Formula & Case & Functional & Remark & Result \\
\hline
HfCl4 adsorbed on Pt(111), with a quarter layer of O in fcc hollows (2×2) & coverage 0.94 per nm², intact & r²SCAN+rVV10 & a bond of the surface opens & shortest bond length between an Hf atom of the adsorbate and an Pt atom of the surface 3.16 Å; shortest bond length between an Cl atom of the adsorbate and an Pt atom of the surface 2.42 Å; shortest bond length between an Hf atom of the adsorbate and an O atom of the surface 1.87 Å; largest Δd(Hf-Cl) on adsorption 0.237 Å \\
reaction acac* → CH3C(CH)O* + CH3CO* on Ir(211) & acac: acetylacetonate & rev-vdW-DF2 & - & C···C distance in the TS, breaking bond 2.10 Å; magnitude of the imaginary vibrational wavenumber at the saddle point, slab kept rigid 263 cm⁻¹; q$_{ads}$(TS), net Bader charge -0.63 e; zero-point vibrational energy correction to the forward reaction barrier -0.05 eV \\
amorphous In-Zn oxide (In:Zn = 1:5) & H atom (neighbours Zn at 1.66 Å (which has 3 O), Zn at 1.67 Å (3 O); nearest O at 2.29 and 2.61 Å) at interstitial H (charge -1; as H on metal; nearest metals Zn at 1.7 Å, Zn at 1.7 Å, In at 2.7 Å, In at 3.0 Å and Zn at 3.0 Å) & LAK on r²SCAN geometries & such values missed their lab check, which had only other elements; a learned potential made the glass; usually not the lowest form at this charge & ²H quadrupole coupling C_Q (eQV_zz/h) 0.067 MHz; electric field gradient asymmetry parameter 0.46 \\
an isolated pair of neutral V and Os atoms & lowest electronic state found, relative to the separate atoms & scalar-relativistic MP2 & not checked against measurements & pair potential V(r) at r = 0.8 Å 374.6 eV; pair potential V(r) at r = 0.9 Å 213.1 eV \\